compound; symmetry; case; method; remark; result
Ni6HfGe4; P-6m2, #187; neutral Ge vacancy (V_Ge) (6-fold site), 33-atom cell, from the pure elements; r2SCAN+rVV10; -; E_f 2.2 eV
Zr5Ru; P4/mmm; Y substituting for Zr (site 3 of 3), 1 in 20; r2SCAN+SOC; -; density of states N(E) averaged over approximately E_F ± 0.4 eV 1.081 states/eV per atom
Nb2MoCN2; P3m1, #156; neutral C vacancy (V_C), 24-atom cell; r2SCAN+rVV10; -; density of states N(E) averaged over approximately E_F ± 0.4 eV 0.356 states/eV per atom
V2MoO6; P4_2/mnm, #136; -; PET-OMat-S (machine-learned potential); doubtful: it relaxed to a cell whose proportions differ from the given one's by over 8%; bulk modulus B 214 GPa
Ba4PI5(1 0 0) surface; C2/m, #12; 10.1 Å film; DFT-PBEsol; -; electron affinity 3.0 eV
Ga2Al4AsSb5; C2, #5; neutral Sb vacancy (V_Sb) (site 1 of 5), 36-atom cell, from the pure elements; AM05; doubtful: it includes the strain energy of another functional's geometry; E_f 3.1 eV
CuAl5; -; (110)-oriented film, about 9 Å thick ({111} on the underlying cubic axes); HSEsol; doubtful; density of states N(E) averaged over approximately E_F ± 0.2 eV 0.356 states/eV per atom
half-Heusler NbIrGe; -; -; DFT-r2SCAN; -; "calculated widest band gap in the vicinity of the Fermi level 0.852 eV; calculated E_gap (HOMO-LUMO) 0.852 eV"